First-principles data

Calculations on Ru₂CaS₅O in Cm with HSE06 (remark: doubtful: the cell and its end members may not have kept one structure) yield an energy of mixing from CaRu2O6 and CaRu2S6 in the P-31m structure of 55.2 meV/atom.